{"formula": "chalcopyrite CuInSe2", "case": "+1.6% uniaxial strain along [110]", "observed": "unstrained CuInSe2 (chalcopyrite, I-42d): band gap = 1.02 eV (300 K)", "xc": "r2SCAN", "remark": "doubtful: the gap is so narrow that the bands may be crossed or inverted", "computed band gap [eV]": 0.02}
{"formula": "wurtzite BeS", "case": "at 16 GPa", "observed": "BeS (cubic, F-43m) at ambient pressure: density = 2.36 g/cm³ (298 K)", "xc": "r2SCAN", "a-axis lattice constant [Å]": 3.287, "lattice parameter c [Å]": 5.436, "mass density [g/cc]": 2.682, "nearest-neighbor distance averaged over all atoms [Å]": 2.020, "shortest center-to-vertex distance in the S coordination polyhedron [Å]": 2.020, "maximum first-shell S–neighbour separation r_max [Å]": 2.027}
{"formula": "VMoN", "sg": "Imma", "xc": "HSEsol", "average volume per atom [Å³/atom]": 10.7}
{"formula": "tetragonal VPd", "sg": "#123", "xc": "PET-OMat-S (machine-learned potential)", "E_form [eV per atom]": -0.20}
{"formula": "orthorhombic Hf4N4At3Br", "sg": "#42", "xc": "r2SCAN+D3(BJ)", "a-axis lattice constant [Å]": 7.403, "b-axis lattice constant [Å]": 8.192, "lattice parameter c [Å]": 19.18, "mass density [g/cc]": 8.450, "nearest-neighbor distance averaged over all atoms [Å]": 2.404}
{"formula": "trigonal ordered In0.25Al0.75N", "sg": "#156", "case": "+1.6% biaxial strain in the (0001) plane", "xc": "HSE06", "computed band gap [eV]": 2.68}
{"formula": "TiMo2Si2C5", "sg": "R3m", "case": "+2% biaxial strain in the (0001) plane", "xc": "optPBE-vdW", "average volume per atom [Å³/atom]": 12.3}
{"formula": "orthorhombic SrO2", "sg": "#71", "xc": "PBEsol", "computed band gap [eV]": 2.14}
{"formula": "tetragonal MnRh2Al3", "sg": "#123", "case": "-1.5% biaxial strain in the (001) plane", "xc": "SevenNet-0 (machine-learned potential)", "average volume per atom [Å³/atom]": 13.4}
{"formula": "orthorhombic TaW2MoSi8", "sg": "#65", "xc": "MS0", "E_form [eV per atom]": -0.19}
{"formula": "tetragonal TaTi4C5", "sg": "#87", "xc": "PBEsol+DMFT", "maximum PM-phase persistent d-shell moment [μ_B]": 0.000, "largest unscreened (instantaneous) d-shell local moment [μ_B]": 1.490, "quasi-particle mass in units of the bare band mass": 1.044}
{"formula": "Y3LuSb2Te2", "sg": "Cm", "xc": "PBEsol", "D(E) averaged from about 0.4 eV below to about 0.4 eV above EF [states/eV per atom]": 0.398, "Hill-averaged shear modulus GH [GPa]": 36.34, "VRH Young's modulus [GPa]": 92.22, "highest Γ-point phonon frequency of the simulation cell [cm^-1]": 181.2, "enthalpy of mixing ΔH_mix from the R-3m end members Y2SbTe and Lu2SbTe [meV atom⁻¹]": -0.175, "isotropic Poisson ratio (VRH)": 0.269}
{"formula": "orthorhombic In4As3Bi", "sg": "#38", "xc": "r2SCAN", "Hill-averaged shear modulus GH [GPa]": 24.36, "VRH Young's modulus [GPa]": 62.90, "isotropic Poisson ratio (VRH)": 0.291, "longitudinal sound speed in the polycrystalline material [km s⁻¹]": 3.708, "shear sound speed (polycrystalline) [km s⁻¹]": 2.014, "ΘD (elastic) [K]": 213.3}
{"formula": "tetragonal K2TlVSe4", "sg": "#121", "case": "-1% uniaxial strain along [001]", "xc": "PET-OMat-S+D3(BJ) (machine-learned potential)", "remark": "without LO-TO splitting", "highest optical phonon frequency at Γ [cm^-1]": 371}
{"formula": "LiNbO3-type ZnGeO3", "sg": "#161", "case": "-2% uniaxial strain along [11-20]", "xc": "r2SCAN", "lowest ω_opt(Γ) (< 0 if imaginary) [cm^-1]": 127.9, "orientationally averaged electronic relative permittivity εr,∞": 4.258, "n∞ (orientational average)": 2.063}
{"formula": "NiZrO3", "sg": "R-3", "case": "+1% biaxial strain in the (10-10) plane", "xc": "LDA", "total magnetic moment per atom [μ_B/atom]": 0.40}